DFT results

SrYScTe4 (P2/m), (100) surface, ending in half a plane of Sc over Te, from the bulk band edges; r2SCAN+rVV10; electron affinity 3.47 eV
pyrite-type zinc diselenide, (100) surface, terminated by Se over Zn, from the bulk band edges; hybrid DFT (HSE06); electron affinity 3.72 eV
tetragonal copper iron disulfide (No. 122), (101) surface, terminated by S over Fe, S and Fe, from the bulk band edges; hybrid DFT (HSE06); electron affinity 5.15 eV
tetragonal MgHgZn2Se4 (No. 121), (110) surface, terminated by Zn2Se2 over MgHgSe2, from the bulk band edges; r2SCAN+rVV10; electron affinity 4.63 eV
Ba2SnS4 (Ama2), (110) surface, ending in S over S and S, from the bulk band edges; hybrid DFT (HSE06); electron affinity 3.19 eV
gamma-tritin tetranitride, (100) surface, terminated by half a layer of Sn over 2 N, from the bulk band edges; DFT (r2SCAN); electron affinity 4.92 eV
H-type lanthanum pyrosilicate, (010) surface, terminated by O over SiO, from the bulk band edges; hybrid DFT (HSE06); electron affinity 1.10 eV
DyNiBi (F-43m), (100) surface, ending in half a plane of Ni over DyBi, from the bulk band edges; DFT (r2SCAN) (remark: 4f levels left out); electron affinity 3.35 eV
monoclinic BaCuTaS4 (No. 11), (11-2) surface, terminated by CuS over BaS, from the bulk band edges; hybrid DFT (HSE06); electron affinity 3.44 eV
tetragonal Sr3Cu2Fe2O5S2 (No. 139), (101) surface, terminated by FeO over O, from the bulk band edges; hybrid DFT (HSE06); electron affinity 2.77 eV
51R-carborundum, (01-12) surface, terminated by C (out of Si3C3) over SiC (out of Si5C5), Si2C2 (out of Si3C3), half a layer of Si2C2 and Si2C2, from the bulk band edges; DFT (r2SCAN); electron affinity 3.58 eV; vs expt.: SiC (4H, P63mc): electron affinity 3.7 eV (approximate)
tetragonal Cd2TeSe (No. 122), (102) surface, terminated by Cd over Cd2Te2Se2, from the bulk band edges; hybrid DFT (HSE06); electron affinity 4.49 eV
tetragonal Cu2BeGeTe4 (No. 82), (103) surface, terminated by Te over Cu, Te and Ge, from the bulk band edges; r2SCAN+rVV10; electron affinity 4.98 eV
UH12C8O6 (P-1), (011) surface, ending in H over C and 2 H, from the bulk band edges; hybrid DFT (HSE06); electron affinity 3.76 eV
BeCdGe2As4 (I-4), (001) surface, ending in half a plane of As over CdGe, from the bulk band edges; DFT (r2SCAN); electron affinity 4.43 eV
La5Gd3O12 (P1), (01-1) surface, ending in O over LaO2, from the bulk band edges; hybrid DFT (HSE06); electron affinity 0.09 eV
orthorhombic BaCrF5 (No. 19), (001) surface, terminated by 2 F over BaF, from the bulk band edges; r2SCAN+U; electron affinity 2.02 eV
orthorhombic Bi3NbO7 (No. 20), (110) surface, terminated by half a layer of O over Bi, Bi, half a layer of O and O, from the bulk band edges; DFT (r2SCAN); electron affinity 2.78 eV
NaBe4SbO7 (P63mc), (11-20) surface, ending in half a plane of Be2O4 over NaBe2SbO3, from the bulk band edges; DFT (r2SCAN); electron affinity 3.22 eV
MoSeS (P-3m1), (0001) surface, ending in S over Mo, from the bulk band edges; r2SCAN+rVV10; electron affinity 4.70 eV
trigonal Dy2O2(CN2) (No. 164), (0001) surface, terminated by O over Dy, from the bulk band edges; hybrid DFT (HSE06) (remark: 4f levels left out); electron affinity 1.59 eV
hexagonal Ba3Ta6Si4O26 (No. 189), (0001) surface, terminated by 6 O over 3 Ta, from the bulk band edges; DFT (r2SCAN); electron affinity 4.74 eV
Ba2HfSnO6 (Fm-3m), (311) surface, ending in half a plane of Sn over BaO3, from the bulk band edges; DFT (r2SCAN); electron affinity 0.91 eV
tetragonal bismuth oxysulphide (No. 139), (103) surface, terminated by O over Bi, from the bulk band edges; hybrid DFT (HSE06); electron affinity 4.03 eV
tetragonal double perovskite Sr2GaSbO6, (101) surface, terminated by half a layer of Ga over O, from the bulk band edges; DFT (r2SCAN); electron affinity 2.89 eV
cubic Ga3AlP4 (No. 215), (110) surface, terminated by GaAlP2 over Ga2P2, from the bulk band edges; hybrid DFT (HSE06); electron affinity 3.56 eV
monoclinic Ag2Al2Se3S (No. 5), (110) surface, terminated by Se over Al, from the bulk band edges; DFT (r2SCAN); electron affinity 4.22 eV
orthorhombic BaAu2GeS4 (No. 20), (010) surface, terminated by Ba over 2 S, from the bulk band edges; hybrid DFT (HSE06); electron affinity 1.86 eV
Sr2BiInSe5 (Cmc21), (010) surface, ending in Se over Se, from the bulk band edges; r2SCAN+rVV10; electron affinity 4.50 eV
orthorhombic TiSn3O8 (No. 71), (011) surface, terminated by 2 O over TiSn, from the bulk band edges; hybrid DFT (HSE06); electron affinity 5.07 eV
ScPS4 (P-1), (001) surface, ending in S over S and S, from the bulk band edges; r2SCAN+rVV10; electron affinity 4.62 eV
orthorhombic NH4NaSO4·2H2O (No. 19), (001) surface, terminated by H over H and 2 O, from the bulk band edges; r2SCAN+rVV10; electron affinity 1.35 eV